Simulation summary

MgSr2TeO6 in P4/mmm, P4/mmm order with 67% unlike pairs by PBEsol => average volume per atom 12.7 Å³ per atom
SnGeSi4 in Imm2, -0.75% biaxial strain in the (001) plane by GFN1-xTB (tight binding) => average volume per atom 23.7 Å³ per atom